Task: estimate the DFT (r2SCAN) result for WC-type MoN [P-6m2].
Answer: density 9.06 g/cm³, cohesive energy 5.62 eV/atom and states at Fermi level 0.53 per eV per atom
Experiment gives MoN (hexagonal) a density of 9.18 g/cm³ (theoretical (full) density).